First-principles data

Q: What does r2SCAN give for normal spinel Mg2SnO4 (space group Fd-3m)?
A: The B_0 is 158 GPa.

Q: What does PET-OMat-S (machine-learned potential) give for TiCu (space group Pm-3m) (on the lattice of ScCu)?
A: The B_0 is 61 GPa.